Computed values

MoCr3Ga2C2 [P3m1] / DFT (r2SCAN) / wavelength (dip in reflectance) 410 nm / reflectance (dip in reflectance) 45 %
Sr6CaSn(BO3)6 [R-3] / hybrid DFT (HSE06) / calculated least direct gap 5.95 eV / calculated band gap with spin-orbit coupling 5.88 eV / calculated least direct gap with spin-orbit coupling 5.95 eV
As2OS2 [P1] / hybrid DFT (HSE06) / calculated least direct gap 1.99 eV / calculated band gap with spin-orbit coupling 1.81 eV
LaYCo6 [R3m] / DFT (r2SCAN) / mean Bader charge (La) 1.09 e / mean Bader charge (Y) 1.62 e / mean Bader charge (Co) -0.45 e